Simulation summary

We ran r²SCAN on Y3Ru2Ag in P4/mmm and found that its mean atomic volume is 21.0 A^3/atom. When LuScGe2O7 in C2 (on the lattice of LaScGe2O7) is calculated with HSE, the min. optical phonon freq. at Γ (imag. as negative) is 80.80 cm⁻¹.